Computed values

According to QSGW, SiCl4 [I-43m] (at 1 GPa) has a computed band gap of 9.71 eV. At the HSE06 level, HgGeS [P3m1, trigonal] shows a computed band gap of 1.05 eV.